First-principles data

rhombohedral GaAl3P2Bi2 (No. 160) / PBEsol / lowest Γ-point phonon frequency excluding acoustic modes (imaginary reported as negative): 25.78 cm⁻¹
Heusler VNi2Sn (No. 225) / PET-OMat-S (machine-learned potential) / lowest Γ-point phonon frequency excluding acoustic modes (imaginary reported as negative): 111.3 cm⁻¹
monoclinic NbNi4Ga (No. 12), +2% equibiaxial strain in (010) / r²SCAN / lowest Γ-point phonon frequency excluding acoustic modes (imaginary reported as negative): 105.3 cm⁻¹
anatase titanium dioxide, +1.6% uniaxial strain parallel to [001] / Buckingham (force field) / lowest Γ-point phonon frequency excluding acoustic modes (imaginary reported as negative): 222.5 cm⁻¹
rhombohedral ordered Mg0.5Zn0.5Se (No. 160) / GAM / lowest Γ-point phonon frequency excluding acoustic modes (imaginary reported as negative): 69.26 cm⁻¹
tetragonal Pd5ZnSe (No. 123) / HSE06 / lowest Γ-point phonon frequency excluding acoustic modes (imaginary reported as negative): 80.43 cm⁻¹
monoclinic NbMo (No. 12) / PBEsol / lowest Γ-point phonon frequency excluding acoustic modes (imaginary reported as negative): 186.1 cm⁻¹ / electron-phonon coupling constant λ: 0.327 / electronic mean free path ℓ at room temperature: 13.04 nm
orthorhombic ordered SnS1.5Te0.5 (No. 31) / rVV10 / lowest Γ-point phonon frequency excluding acoustic modes (imaginary reported as negative): 13.80 cm⁻¹
cubic BaRuIn3 (No. 221) / PBEsol / lowest Γ-point phonon frequency excluding acoustic modes (imaginary reported as negative): 59.82 cm⁻¹
CaTi2Ir2 (I4/mmm), at 5 GPa / HSE06 / lowest Γ-point phonon frequency excluding acoustic modes (imaginary reported as negative): 114.3 cm⁻¹
rhombohedral Ga7P3As2Sb2 (No. 160) / PET-OMat-S (machine-learned potential) / lowest Γ-point phonon frequency excluding acoustic modes (imaginary reported as negative): 31.47 cm⁻¹
tetragonal dizirconium silicide (Zr2Si) (No. 140), keeping the Zr2Ge lattice / PBEsol / lowest Γ-point phonon frequency excluding acoustic modes (imaginary reported as negative): 140.5 cm⁻¹
hexagonal Ti2RhPtGa2 (No. 187), +2.4% (0001) biaxial strain, out-of-plane dimension fixed / r²SCAN / lowest Γ-point phonon frequency excluding acoustic modes (imaginary reported as negative): 57.41 cm⁻¹
tetragonal CdInAlSe4 (No. 82) / r²SCAN / lowest Γ-point phonon frequency excluding acoustic modes (imaginary reported as negative): 61.91 cm⁻¹ / isotropic average of the lattice thermal conductivity tensor at room temperature: 4.670 W/m·K / lattice thermal conductivity κ⊥ (normal to c) at room temperature: 4.282 W/m·K / κL along the c axis at room temperature: 5.447 W/m·K / mean phonon thermal conductivity κph at room temperature, excluding phonon-isotope scattering: 4.743 W/m·K
gamma-germanium nitride (No. 227) / PBEsol / lowest Γ-point phonon frequency excluding acoustic modes (imaginary reported as negative): 150.2 cm⁻¹ / isotropic average of the lattice thermal conductivity tensor at room temperature: 48.12 W/m·K / mean phonon thermal conductivity κph at room temperature, excluding phonon-isotope scattering: 51.47 W/m·K
trigonal In2Ga2S3Te (No. 156) / r2SCAN+D3(BJ) / lowest Γ-point phonon frequency excluding acoustic modes (imaginary reported as negative): 19.70 cm⁻¹